DFT (PBEsol) predicts that Ca6N2PSb [P4/mmm] has a hole conductivity effective mass (directional harmonic mean) of 0.179 mₑ.